Ag6 F12 Zn1 (R-3) by r2SCAN → on-site magnetic moment m_Ag 0.41 μ_B, on-site magnetic moment m_Zn 0.04 μ_B
Am1 Cs4 O6 (R-3c) by r2SCAN → on-site magnetic moment m_Am 1.34 μ_B, on-site magnetic moment m_O -0.09 μ_B
Fe3 Ni12 Ru1 (P4/mmm) by r2SCAN → on-site magnetic moment m_Ru 1.70 μ_B
LaNi4Cu (P-6m2) by r2SCAN → on-site magnetic moment m_La -0.06 μ_B
Cr1 Ru1 Ta1 Ti1 (P4mm) by r2SCAN → on-site magnetic moment m_Ti -0.28 μ_B, on-site magnetic moment m_Ta -0.18 μ_B, on-site magnetic moment m_Cr 1.27 μ_B, on-site magnetic moment m_Ru 0.07 μ_B
Ac1 K2 S4 U1 (P2/m) by r²SCAN+rVV10 → on-site magnetic moment m_U 2.62 μ_B
Fe8 In1 Zr3 (R3m) by r2SCAN → on-site magnetic moment m_In -0.09 μ_B
Am1 Au1 Ra1 Se3 (Cmcm) by r²SCAN+rVV10 → on-site magnetic moment m_Au -0.06 μ_B, on-site magnetic moment m_Am 6.04 μ_B
Mn2 N6 Pu3 (I4/mmm) by r2SCAN → on-site magnetic moment m_Mn 2.23 μ_B
Ce2 Cl2 Ge1 (P-3m1) by r²SCAN+rVV10 → on-site magnetic moment m_Ce 0.99 μ_B, on-site magnetic moment m_Ge -0.04 μ_B
FeF$_3$·9H$_2$O (R3) by r²SCAN+U+rVV10 → on-site magnetic moment m_Fe 4.11 μ_B
K2 Np3 O12 Rh1 (P1) by r²SCAN+U → on-site magnetic moment m_Rh 0.50 μ_B